## rutile GeO2 (P42/mnm), vacancy of O, charge +1, spin 1/2, about C2v symmetry, nucleus: Ge with 5 O at 1.78 to 1.85 Å, 3.7 Å from the atom with the most spin
HSE results
remark: this charge is never the stable one; the isotropic part lacks core polarization
smallest-magnitude principal value of the ⁷³Ge hyperfine tensor: -12.5 MHz
intermediate-magnitude principal value of the ⁷³Ge hyperfine tensor: -12.6 MHz
largest-magnitude principal value of the ⁷³Ge hyperfine tensor: -15.7 MHz